Calculated properties

Au2In3Sn in P-4m2; r2SCAN; resistivity at 300 K 12.9 μΩ cm
Zr3CN in R32; r2SCAN (remark: doubtful); resistivity at 300 K 125.8 μΩ cm
SrGa3Al in I4mm; r2SCAN (remark: doubtful); resistivity at 300 K 20.8 μΩ cm
barium platinum antimonide BaPtSb in P-6m2; PBEsol; resistivity at 300 K 55.1 μΩ cm
Mo4InC2As in P-6m2, on the lattice of V4InC2As; r2SCAN; resistivity at 300 K 51.8 μΩ cm
niobium oxide NbO in Pm-3m, +1% uniaxial strain along [111], other dimensions held; r2SCAN; resistivity at 300 K 19.4 μΩ cm [observed: unstrained NbO (Pm-3m): resistivity 20 μΩ cm (300 K, approximate, NbOx with x 0.98 to 1.02)]
TiSiTa2C4 in P2/m, on the lattice of TiAlTa2C4; r2SCAN; resistivity at 300 K 29.3 μΩ cm
Ta3W2Nb in Cmm2; PBEsol; resistivity at 300 K 13.5 μΩ cm
LaTiPt2Ga intermetallic in I-4m2; r2SCAN; resistivity at 300 K 65.1 μΩ cm
niobium gallium carbide Nb2GaC in R3m; PBEsol; resistivity at 300 K 17.7 μΩ cm
Mg2La3Zn in Cmmm; PBEsol; resistivity at 300 K 69.2 μΩ cm
Zr4GaGeC2 in P-6m2; PBEsol; resistivity at 300 K 25.4 μΩ cm